Simulation summary

* Ru2Al3 (I4/mmm), Br_i migration: DFT-r2SCAN (remark: not checked against measurements; the small cell strains the interstitial, raising its energy; the small cell strains the saddle, raising its energy; reaching this path from the most stable site may cost more) classical (001) in-plane migration barrier (no ZPE) 2.18 eV, migration energy Em within the (001) plane including zero-point energy 2.17 eV